Computed values

When the (Ga_Si + Cl_C) complex in 4H-silicon carbide (No. 186) (4H polytype, charge +1, spin 1/2, on the hexagonal site of C and the hexagonal site of Si, about Cs symmetry, nucleus: Cl with 3 Si at 2.22 to 2.47 Å and 1 Ga at 2.36 Å, part of the defect, 2.47 Å from the atom with the most spin) is calculated with HSE06 (remark: the sign means little, as η is near 1), the ³⁵Cl quadrupole coupling constant is 13.3 MHz and the η is 0.99. We ran r2SCAN on a Ga atom (bonded to 4 O at 1.84 to 1.87 Å) in amorphous In-Ga oxide (In:Ga = 2:1) (defect-free, quenched sample 8) (remark: such values missed their lab check; a learned potential made the glass) and found that its ⁷¹Ga quadrupole coupling C_Q (eQV_zz/h) is -2.6 MHz and its quadrupole asymmetry parameter η is 0.58. When the reaction Br(g) → Br(surface) on initially bare Pd(111), after adsorbing 1.3 Br per nm² (0.79 nm² cell) is calculated with rev-vdW-DF2//r2SCAN+rVV10 (remark: r2SCAN+rVV10 missed its lab check; its electronic state is in doubt; r2SCAN+rVV10's magnetism here may be an artefact), the mean reaction energy between zero coverage and this coverage is -3.12 eV. We ran HSE06 on the (F_i + Ba_Hf) complex in monoclinic hafnium oxide (No. 14) (charge 0, spin 1/2, about C1 symmetry, nucleus: O with 3 Hf at 2.05 to 2.16 Å and 1 O at 2.33 Å, 2.33 Å from the atom with the most spin) (remark: a lower, rearranged state exists) and found that its ¹⁷O Fermi contact term is -34.5 MHz, its anisotropic ¹⁷O hyperfine coupling constant b (A∥ = a + 2b) is -31.0 MHz, its oxygen-17 quadrupole coupling constant (QCC) is -2.41 MHz, its η is 0.48, its ∫(ρ↑ − ρ↓) dV over the atom's Voronoi cell is 0.184 electrons and its atomic s spin population ρs (PAW sphere) is 0.006 electrons. We ran r2SCAN on an excess Ni atom in non-crystalline In2O3 (charge state +3, averaged over cells) (remark: not checked against measurements; a learned potential made the glass; a lower path may be missing) and found that its barrier to diffuse 10 Å from its lowest-energy site is 2.76 eV. When a Cd_Ga center in beta-gallium oxide (No. 12) (charge 0, spin 1/2, on the Ga site with 6 O at a mean 2.00 Å, about C1 symmetry, nucleus: O with 3 Ga at 1.86 to 2.07 Å and 1 Cd at 2.21 Å, 4.35 Å from the atom with the most spin) is calculated with r2SCAN on HSE06 geometries (remark: in a test radical the isotropic part was over 25% off the all-electron value), the ¹⁷O Fermi contact term is -32.3 MHz and the anisotropic ¹⁷O hyperfine coupling constant b (A∥ = a + 2b) is -23.4 MHz. When HBr bound to the Si-terminated (210) face of HfSi (unit cell with b < c < a) is calculated with rev-vdW-DF2 (remark: this method missed its lab check on binding energies), the adsorption free energy in the harmonic approximation at 200 °C and 10 Pa is 0.46 eV, the adsorption free energy in the harmonic approximation at 300 °C and 10 Pa is 0.67 eV and the adsorption free energy in the harmonic approximation at 400 °C and 10 Pa is 0.88 eV. We ran rev-vdW-DF2 on r2SCAN+rVV10 geometries on one Si atom on free-standing monolayer h-BN with a four-atom hole (one N and its three neighbours) whose 6 rim atoms each carry one H (where it lands) and found that its total magnetization is 2 μB. We ran HSE06 on the (O_P + N_P) complex in zinc-blende gallium phosphide (charge 0, spin 1/2, about Cs symmetry, nucleus: N with 4 Ga at 2.02 to 2.05 Å, part of the defect, 2.05 Å from the atom with the most spin) and found that its isotropic ¹⁴N hfcc is 37.6 MHz, its ¹⁴N anisotropic hyperfine constant b (A∥ = a + 2b) is 3.22 MHz, its ¹⁴N nuclear quadrupole coupling constant is -0.37 MHz, its η is 0.06, its ∫(ρ↑ − ρ↓) dV over the atom's Voronoi cell is 0.080 electrons and its atomic s spin population ρs (PAW sphere) is 0.012 electrons. We ran r2SCAN on an O atom (bonded to 3 Ga; 2.94 Å from the defect) at interstitial H (charge -1; as a hydroxyl; nearest metals Zn at 2.4 Å, Ga at 2.5 Å, In at 2.6 Å, Zn at 2.7 Å and Zn at 2.7 Å) in non-crystalline In–Ga–Zn oxide with [In]:[Ga]:[Zn] = 1:4:1 (remark: not checked against measurements; a learned potential made the glass; it may ionize in a larger cell; metals trap two of the electrons, and in HSE06 such forms are almost never as stable as charge +1; without the cell's charged background, about 0.2 eV higher per unit of positive charge; with the core hole its sign may differ) and found that its initial-state ΔBE(O 1s) vs. the O mean in the defect-free film is 0.69 eV and its initial-state O 1s core-level binding energy shift relative to the same atom in the defect-free structure is 0.82 eV. When CH3CH2CHC* → CH3CHCHC* + H*, Al/Cu-terminated θ-CuAl2(101) is calculated with rev-vdW-DF2, the TS C···H distance (bond cleavage) is 1.82 Å, the magnitude of the imaginary frequency at the transition state in the rigid-slab approximation is 558 cm⁻¹, the net Bader charge of the adsorbate at the transition state is -1.94 e and the change in forward activation energy on including zero-point energy is -0.20 eV. When the band of the bend of OH bonded to two Al (mixed with the bend of CH bonded to two C; the 4th highest in wavenumber of 4 such; one mode per cell) at the reacting site after the step O-H* + Hf(MeCp)2Me(OMe) → O-Hf(MeCp)2(OMe)* + CH4 on hydroxylated α-Al2O3(0001), with 15.3 bridging OH per nm² (1.4 nm² cell) is calculated with rev-vdW-DF2 (remark: such values missed their lab check in r2SCAN+rVV10; the product may have lower forms; less sure, as it couples to atoms that were held), the harmonic frequency is 605 cm⁻¹.